Calculated properties

We ran GGA-PBEsol on SrLaAg2Si2 (space group Pmma) and found that its enthalpy of formation is -0.47 eV per atom.
We ran LAK on the thorium thallium gold selenide ThTlAuSe₃ (space group Cmcm, orthorhombic) (remark: doubtful: it includes the strain energy of another functional's geometry) and found that its enthalpy of formation is -1.18 eV per atom.
When the uranium cobalt phosphide UCoP₂ (space group P4/nmm, tetragonal) is calculated with PET-OMat-S (machine-learned potential), the enthalpy of formation is -0.82 eV per atom.
When intermetallic Ta₆FeAl₂ (space group P6̄2m, hexagonal) is calculated with MACE-MPA-0 (machine-learned potential), the enthalpy of formation is -0.15 eV per atom.
When ordered Mg₀.₇₅Zn₀.₂₅Ge₂O₅ (space group Pm, monoclinic) is calculated with r²SCAN, the enthalpy of formation is -2.03 eV per atom.
We ran rev-vdW-DF2 on Zr₂MoSe₃Te₃ (space group P3m1, trigonal) and found that its enthalpy of formation is -0.84 eV per atom.
We ran PET-OMat-S (machine-learned potential) on intermetallic Ta₄Ru₂CoCu (space group Amm2, orthorhombic) and found that its enthalpy of formation is -0.13 eV per atom.
We ran optB88-vdW on the iridium zinc silicide Ir₄Zn₃Si (space group I4/mmm, tetragonal) and found that its enthalpy of formation is -0.30 eV per atom.
When the yttrium scandium phosphide YSc₂P₃ (space group I4/mmm, tetragonal) is calculated with vdW-DF-cx, the enthalpy of formation is -1.62 eV per atom.
When intermetallic MoCoNi₂ (space group P4/mmm, tetragonal) is calculated with LDA (remark: doubtful: it includes the strain energy of another functional's geometry), the enthalpy of formation is -0.02 eV per atom.
We ran MS1 on Sn2SiPTe2 (space group P-4m2) (remark: doubtful: it includes the strain energy of another functional's geometry) and found that its enthalpy of formation is 0.24 eV per atom.
When the vanadium palladium copper sulfide V₂PdCuS₄ (space group P312, trigonal) is calculated with PET-MAD-S 1.6 (machine-learned potential), the enthalpy of formation is -0.83 eV per atom.
We ran r²SCAN on BaNi2Ge (space group P63/mmc) and found that its enthalpy of formation is -0.37 eV per atom.
When intermetallic BaSr₄La (space group Amm2, orthorhombic) is calculated with GGA-PBEsol, the enthalpy of formation is 0.11 eV per atom.
We ran rev-vdW-DF2 on ordered Mo₀.₅W₀.₅S₂ (space group P6̄m2, hexagonal) and found that its enthalpy of formation is -1.00 eV per atom.
We ran HSE on ordered Mo₀.₅W₀.₅FeAs₂ (space group Pm, monoclinic) and found that its enthalpy of formation is -0.13 eV per atom.